First-principles data

SiCl3At in Pmn21 / HSE06+D3 / calculated bandgap energy 4.7 eV
AlZr3N in Cmcm, +3% uniaxial strain parallel to [010] / HSE06 hybrid DFT / calculated bandgap energy 0.0 eV
Ni3S in C2/m, at 15 GPa / SOGGA / calculated bandgap energy 0.0 eV
ZnPt2Cr in P4/mmm / r2SCAN meta-GGA / calculated bandgap energy 0.0 eV
Be2Cd3SSe4 in R3m / HSE06 hybrid DFT / calculated bandgap energy 1.9 eV
CuAuSr2P2 in P-6m2, at the lattice parameters of Sr2NiCuP2 / MS0 / calculated bandgap energy 0.0 eV
Ru3NbO8 in C2/m, at 5 GPa / DFT-LDA / calculated bandgap energy 0.0 eV
C3H5N3O8 in Cmc21 / revPBE0 / calculated bandgap energy 6.4 eV
HgZn4S4Te in Cm / GGA-PBEsol / calculated bandgap energy 0.2 eV
Zn2Hg3S5 in R3m, ε_biax = -1% in the (11-20) plane / GGA-PBEsol / calculated bandgap energy 0.0 eV
Pd2Nb in Immm / rMS-RPBEl / calculated bandgap energy 0.0 eV
Hg3Zn3Se5Te in C2/m / HSE06 hybrid DFT / calculated bandgap energy 0.0 eV
Be2Ge2P3Bi in C2 / HSE06 hybrid DFT / calculated bandgap energy 0.8 eV
Ge3Se2S in Amm2, ε_biax = +0.8% in the (001) plane / r2SCAN+rVV10 / calculated bandgap energy 0.0 eV
HfSn2S2Se4 in Cm, +2.4% uniaxial strain along [010], other dimensions held / HSE06+D3 / calculated bandgap energy 1.3 eV
Zn2Ba2PAsO in Cm / HSE06 hybrid DFT / calculated bandgap energy 1.6 eV
Ag3Ni6Ru in P3m1 / r2SCAN meta-GGA / calculated bandgap energy 0.0 eV
Cl3F in Cmc21 / DD-r2SCANH / calculated bandgap energy 6.6 eV
Cs4MoS4 in P-43m / HSEsol / calculated bandgap energy 1.4 eV
CuBiSb in I4mm / DFT-LDA / calculated bandgap energy 0.0 eV
SnCuO2 in C2/m, ε_biax = -3% in the (010) plane / rVV10 (remark: doubtful: the gap is so narrow that the bands may be crossed or inverted) / calculated bandgap energy 0.1 eV
Ni4Ti in R-3m / HSE06 hybrid DFT (remark: doubtful: the cell isn't fully relaxed) / calculated bandgap energy 0.0 eV
Pd2HfLi in Fm-3m / GGA-PBEsol / calculated bandgap energy 0.0 eV
Ag2YNaCl6 in R3, at 6 GPa / HSE06 hybrid DFT / calculated bandgap energy 4.6 eV